Crystal & Symmetry & System & Theory & Remark & Result \\
\hline
cubic RuSi & Pm-3m & compressive loading in the [110] direction, uniaxial stress state & r2SCAN meta-GGA & run without spin, though a magnetic state lies lower at the highest stress; past the first instability in r2SCAN & lowest phonon frequency at 10% compressive strain (small-supercell wavevectors, translational modes excluded, negative if imaginary) -3.25 THz; lowest phonon frequency at 12% compressive strain (small-supercell wavevectors, translational modes excluded, negative if imaginary) -4.46 THz \\
hexagonal Os & P6$_3$/mmc & under uniaxial tension along [10-10], all other stress components relaxed & r2SCAN meta-GGA & past the first instability in r2SCAN & lowest normal-mode frequency of a small supercell at tensile strain ε = 15% (centre-of-mass translations omitted, negative for an unstable mode) -1.45 THz \\
cubic CdTe & F-43m & under uniaxial tension along [221], all other stress components relaxed & r2SCAN meta-GGA & - & lowest normal-mode frequency of a small supercell at tensile strain ε = 17.5% (centre-of-mass translations omitted, negative for an unstable mode) 0.69 THz \\
cubic AlAs & F-43m & uniaxial tension along [100] superimposed on a constant hydrostatic pressure of 8 GPa, other stress components relaxed, stress and strain relative to the hydrostatic state & r2SCAN meta-GGA & past the first instability in r2SCAN & lowest normal-mode frequency of a small supercell at tensile strain ε = 22.5% (centre-of-mass translations omitted, negative for an unstable mode) 1.52 THz; lowest normal-mode frequency of a small supercell at tensile strain ε = 25% (centre-of-mass translations omitted, negative for an unstable mode) 1.29 THz; lowest normal-mode frequency of a small supercell at tensile strain ε = 27.5% (centre-of-mass translations omitted, negative for an unstable mode) 1.00 THz \\
tetragonal TiO$_2$ & P4$_2$/mnm & rutile-type, (010)[001] shear, all other stress components relaxed & r2SCAN meta-GGA & past the first instability in r2SCAN & frequency of the softest non-translational phonon mode in a small supercell under 3.5% shear strain (negative values denote imaginary modes) -1.72 THz; frequency of the softest non-translational phonon mode in a small supercell under 7% shear strain (negative values denote imaginary modes) -3.64 THz; frequency of the softest non-translational phonon mode in a small supercell under 14% shear strain (negative values denote imaginary modes) -6.44 THz; frequency of the softest non-translational phonon mode in a small supercell under 21% shear strain (negative values denote imaginary modes) -8.86 THz; frequency of the softest non-translational phonon mode in a small supercell under 31.5% shear strain (negative values denote imaginary modes) -11.87 THz \\
cubic Al$_3$Sc & Pm-3m & L1₂ structure, superimposed hydrostatic pressure of 8 GPa, (111)[11-2] shear, other stresses relaxed, stress and strain relative to the pressurized cell & r2SCAN meta-GGA & - & frequency of the softest non-translational phonon mode in a small supercell under 17.5% shear strain (negative values denote imaginary modes) 1.63 THz \\
cubic CaO & Fm-3m & under uniaxial tension along [111], all other stress components relaxed & r2SCAN meta-GGA & past the first instability in r2SCAN & lowest normal-mode frequency of a small supercell at tensile strain ε = 20% (centre-of-mass translations omitted, negative for an unstable mode) -3.02 THz; lowest normal-mode frequency of a small supercell at tensile strain ε = 22.5% (centre-of-mass translations omitted, negative for an unstable mode) -4.56 THz; lowest normal-mode frequency of a small supercell at tensile strain ε = 35% (centre-of-mass translations omitted, negative for an unstable mode) -8.70 THz \\
cubic CoAl & Pm-3m & uniaxial tension along [100] superimposed on a constant hydrostatic pressure of 4 GPa, other stress components relaxed, stress and strain relative to the hydrostatic state & r2SCAN meta-GGA & run without spin, though a magnetic state lies lower at the highest stress; past the first instability in r2SCAN & lowest normal-mode frequency of a small supercell at tensile strain ε = 27.5% (centre-of-mass translations omitted, negative for an unstable mode) -0.51 THz; lowest normal-mode frequency of a small supercell at tensile strain ε = 30% (centre-of-mass translations omitted, negative for an unstable mode) -1.44 THz; lowest normal-mode frequency of a small supercell at tensile strain ε = 35% (centre-of-mass translations omitted, negative for an unstable mode) -2.36 THz; lowest normal-mode frequency of a small supercell at tensile strain ε = 55% (centre-of-mass translations omitted, negative for an unstable mode) -5.35 THz \\
NiAl & Pm-3m & under a constant hydrostatic tension of 2 GPa, in tension along [100], other stresses relaxed, stress and strain counted from the hydrostatic state & r2SCAN meta-GGA & past the first instability in r2SCAN & lowest normal-mode frequency of a small supercell at tensile strain ε = 40% (centre-of-mass translations omitted, negative for an unstable mode) -1.34 THz; lowest normal-mode frequency of a small supercell at tensile strain ε = 42.5% (centre-of-mass translations omitted, negative for an unstable mode) -2.17 THz; lowest normal-mode frequency of a small supercell at tensile strain ε = 47.5% (centre-of-mass translations omitted, negative for an unstable mode) -3.90 THz; lowest normal-mode frequency of a small supercell at tensile strain ε = 52.5% (centre-of-mass translations omitted, negative for an unstable mode) -4.61 THz \\
CoSi2 & Fm-3m & fluorite-type structure, under a constant hydrostatic tension of 2 GPa, in shear on (001) along [110], other stresses relaxed, stress and strain counted from the hydrostatic state & r2SCAN meta-GGA & past the first instability in r2SCAN & frequency of the softest non-translational phonon mode in a small supercell under 14% shear strain (negative values denote imaginary modes) -1.49 THz \\
tetragonal SiO$_2$ & P4$_1$2$_1$2 & α-cristobalite structure, shear system (011)[100], remaining stresses zero & r2SCAN meta-GGA & - & lowest q = 0 optic-mode frequency at shear strain γ = 35% (negative for an unstable mode) 3.15 THz; lowest q = 0 optic-mode frequency at shear strain γ = 45.5% (negative for an unstable mode) 2.70 THz; lowest q = 0 optic-mode frequency at shear strain γ = 47.2% (negative for an unstable mode) 2.45 THz \\
tetragonal TaAl$_3$ & I4/mmm & D022 structure, shear on the (110) plane in the [1-10] direction, remaining stresses relaxed to zero & r2SCAN meta-GGA & - & frequency of the softest non-translational phonon mode in a small supercell under 10.5% shear strain (negative values denote imaginary modes) 2.66 THz; frequency of the softest non-translational phonon mode in a small supercell under 14% shear strain (negative values denote imaginary modes) 1.92 THz \\
hexagonal ZnO & P6$_3$mc & wurtzite, equibiaxial tensile strain in the (10-10) plane, out-of-plane stress relaxed & r2SCAN meta-GGA & past the first instability in r2SCAN & lowest phonon frequency at 14% biaxial strain (small-supercell wavevectors, translational modes excluded, negative if imaginary) 1.84 THz \\